DFT results

At the ωB97X-D3(BJ) level, the protonolysis reaction NiCl₂(g) + H₂O₂(g) → Ni(OOH)Cl(g) + HCl(g) shows a Ni-O distance (new bond in the first product) of 1.79 Å, a Ni-O Mayer bond order (new bond in the first product) of 1.18, a Hirshfeld charge on the Ni in the first product of 0.40 e, a H-Cl distance (new bond in the second product) of 1.28 Å and a H-Cl Mayer bond order (new bond in the second product) of 0.99.